At the RPBE+D3 level, NaH4N3C3O4 [P-1] (remark: doubtful: it includes the strain energy of another functional's geometry) shows an E_form of -0.84 eV atom⁻¹.
At the DFT (PBEsol) level, YLuO3 [P3m1] shows an E_form of -3.70 eV atom⁻¹.
At the revPBE level, ordered TiSi0.5Ge0.5N2O [P1] (remark: doubtful: it includes the strain energy of another functional's geometry) shows an E_form of -1.24 eV atom⁻¹.
According to r2SCAN+D3(BJ), ordered In0.375Ga0.375Al0.25As [Pm] (remark: doubtful: it includes the strain energy of another functional's geometry) has an E_form of -0.43 eV atom⁻¹.
According to PBEsol+D3(BJ), MgZnGeO4 [Imma] (remark: doubtful: it includes the strain energy of another functional's geometry) has an E_form of -2.02 eV atom⁻¹.
According to DFT (PBE), alpha-cristobalite-like CO2 has an E_form of -0.83 eV atom⁻¹.
At the SevenNet-0 (machine-learned potential) level, Pt6CoPdSi8 [Pm] shows an E_form of -0.65 eV atom⁻¹.
At the MACE-MPA-0 (machine-learned potential) level, PdNi4 [R-3m] shows an E_form of 0.07 eV atom⁻¹.
According to MACE-MPA-0 (machine-learned potential), HfZrNbGeO8 [P222] has an E_form of -2.93 eV atom⁻¹.
According to r2SCAN+D4, GaAl2As3 [P3m1] (remark: doubtful: it includes the strain energy of another functional's geometry) has an E_form of -0.56 eV atom⁻¹.
At the DFT (PBE) level, monoclinic HfO2 shows an E_form of -3.46 eV atom⁻¹. As measured, it has a formation enthalpy of -3.9547 eV/atom (monoclinic, 298 K).
According to DFT (PBE), Ge5Si [Imm2] has an E_form of 0.01 eV atom⁻¹.